{"compound": "MgSi", "space_group": "P21/m", "system": "dilute Ti solute", "method": "DFT-r2SCAN", "Mg-site substitutional solution enthalpy of Ti [eV]": -0.73, "solution energy of Ti on the Mg site at saturation [eV]": 0.91, "change in supercell volume on replacing one magnesium atom with titanium [Å3]": -10.1}